We ran r2SCAN on Sc4AlGaN6 in C2 (on the lattice of Sc4AlInN6) and found that its hole conductivity effective mass (directional harmonic mean) is 0.479 m0.
We ran PBEsol on B4AlNP4 in R3m, no. 160 and found that its hole conductivity effective mass (directional harmonic mean) is 0.415 m0.
We ran PBEsol on ordered Sc0.5In0.5N in Pmm2, no. 25 (remark: doubtful) and found that its hole conductivity effective mass (directional harmonic mean) is 0.775 m0.
We ran LDA on AlTaO4 in Pbcn (+1% biaxial strain in the (001) plane) and found that its hole conductivity effective mass (directional harmonic mean) is 1.429 m0.
We ran PBE on HfZrGe2O8 in I-4, no. 82 (-1.5% biaxial strain in the (001) plane) (remark: doubtful) and found that its hole conductivity effective mass (directional harmonic mean) is 1.484 m0 and its strain energy is 7.415 meV/atom.
We ran r2SCAN on NaAuC2N2 in R-3, no. 148 (-0.5% biaxial strain in the (0001) plane) (remark: doubtful) and found that its hole conductivity effective mass (directional harmonic mean) is 0.405 m0.
We ran revPBE on AuScF4 in R-3m, no. 166 (remark: doubtful) and found that its hole conductivity effective mass (directional harmonic mean) is 5.136 m0.
We ran PBEsol on NaLiS2 in P3m1 (+1.5% biaxial strain in the (0001) plane, other dimensions held) and found that its hole conductivity effective mass (directional harmonic mean) is 1.476 m0, its strain energy is 1.828 meV/atom and its direction-averaged in-plane stress σip (positive for tension) is 1.266 GPa.
We ran LAK on KLaZr2O6 in I-42m, no. 121 (-2.4% biaxial strain in the (001) plane) and found that its hole conductivity effective mass (directional harmonic mean) is 1.371 m0.
We ran PBEsol on TiSiC2 in P3m1, no. 156 (P3m1 order with 38% unlike pairs) and found that its hole conductivity effective mass (directional harmonic mean) is 0.620 m0 and its ΔE relative to the P63mc configuration is -16.62 meV/atom.
When Hg2Zn3S4Se in Imm2, no. 44 (+4.5% shear strain between [100] and [010]) is calculated with PBE, the hole conductivity effective mass (directional harmonic mean) is 0.147 m0, the strain energy is 2.098 meV/atom and the shear stress σs is 0.635 GPa.
We ran PBE on BaPbZr2O6 in Pmm2, no. 25 (-2.4% uniaxial strain along [100]) (remark: doubtful) and found that its hole conductivity effective mass (directional harmonic mean) is 1.644 m0.
We ran PBE on a free-standing 2D crystal of ordered GaSe0.5S0.5 (remark: doubtful) and found that its hole conductivity effective mass (directional harmonic mean) is 2.243 m0.
We ran PBE+D3 on caesium lead iodide in I4/mcm, no. 140 (+3.6% uniaxial strain along [100], other dimensions held) and found that its hole conductivity effective mass (directional harmonic mean) is 0.202 m0.
When Ba4InNbO8 in C2/m, no. 12 is calculated with GLLB-SC, the hole conductivity effective mass (directional harmonic mean) is 1.901 m0.
When Na2SbNbO6 in R-3 is calculated with r2SCAN+rVV10, the hole conductivity effective mass (directional harmonic mean) is 3.104 m0.
When Al4P2AsSb in Cm is calculated with PBE+D3, the hole conductivity effective mass (directional harmonic mean) is 0.253 m0.
When ordered Cd0.75Zn0.25Te in Cm, no. 8 is calculated with PBEsol, the hole conductivity effective mass (directional harmonic mean) is 0.179 m0.
When AlB3N4 in Pmm2, no. 25 is calculated with PBE+D3(BJ) (remark: doubtful), the hole conductivity effective mass (directional harmonic mean) is 1.102 m0.
When CaPbZr2O6 in P4/mmm, no. 123 is calculated with LDA (remark: doubtful), the hole conductivity effective mass (directional harmonic mean) is 1.792 m0.
When Cu6TaVSe8 in P-4m2, no. 115 (-1% biaxial strain in the (001) plane) is calculated with PBEsol, the hole conductivity effective mass (directional harmonic mean) is 0.565 m0, the strain energy is 1.468 meV/atom and the direction-averaged in-plane stress σip (positive for tension) is -0.973 GPa.
We ran PBE on TaNb2AsO10 in Pm, no. 6 (at 2.5 GPa) (remark: doubtful) and found that its hole conductivity effective mass (directional harmonic mean) is 7.342 m0.
We ran PBE+D3(BJ) on ordered MoSe1.75S0.25 in Cm, no. 8 and found that its hole conductivity effective mass (directional harmonic mean) is 0.899 m0.
When PbGeSiN4 in Pm is calculated with GLLB-SC (remark: doubtful), the hole conductivity effective mass (directional harmonic mean) is 1.609 m0.
We ran PBE+D3(BJ) on Al8Te3Se3S2 in P3m1 and found that its hole conductivity effective mass (directional harmonic mean) is 0.324 m0.
When ordered AlSe0.5S0.5 in P-6m2, no. 187 is calculated with PBE+D3(BJ), the hole conductivity effective mass (directional harmonic mean) is 0.512 m0, the Voigt–Reuss–Hill shear modulus is 19.40 GPa, the VRH-averaged elastic modulus E is 48.54 GPa, the second-order elastic constant C11 is 101.2 GPa and the second-order elastic constant C12 is 26.94 GPa.
When gamma-CuBr in F-43m (+2% biaxial strain in the (111) plane) is calculated with r2SCAN, the hole conductivity effective mass (directional harmonic mean) is 0.656 m0, the strain energy is 3.789 meV/atom and the direction-averaged in-plane stress σip (positive for tension) is 1.442 GPa. Measurements on unstrained CuBr (F-43m) find a hole mass of 1.4 m_e (from emission band temperature shift, exciton-electron collision emission).
We ran LDA on InAlO3 in R-3c, no. 167 and found that its hole conductivity effective mass (directional harmonic mean) is 1.819 m0.
We ran PBE on Cd3HgZn2Se6 in P3m1, no. 156 (remark: doubtful: the gap is so narrow that the bands may be inverted) and found that its hole conductivity effective mass (directional harmonic mean) is 0.158 m0.
When ordered GaAs0.5P0.5 in Cm, no. 8 (+2% uniaxial strain along [001]) is calculated with rSCAN, the hole conductivity effective mass (directional harmonic mean) is 0.206 m0.
When WMo3S6Te2 in Imm2, no. 44 (+1.5% biaxial strain in the (010) plane) is calculated with r2SCAN+D3(BJ), the hole conductivity effective mass (directional harmonic mean) is 0.883 m0, the strain energy is 6.436 meV/atom and the direction-averaged in-plane stress σip (positive for tension) is 3.496 GPa.
We ran PBE+D3 on ordered Ga0.5Al0.5Sb in Pmc21, no. 26 and found that its hole conductivity effective mass (directional harmonic mean) is 0.118 m0.